DFT results

## pristine (001) facet of m-HfO2, surface Hf atom (bonded to 6 O, and to S of the adsorbate; 1.0 Å below the adsorbate-free surface's top heavy atom) beside reacted EtSH (split into C2H5S (on Hf) and H (on O)), coverage 0.95 per nm²
r2SCAN on r2SCAN+rVV10 geometries results
remark: the surface is metastable, as it has a lower form; other products may be lower
Bader charge on Hf in the ground state: 2.56 e
net Bader charge of the core-ionized hafnium atom, core-hole charge included: 2.64 e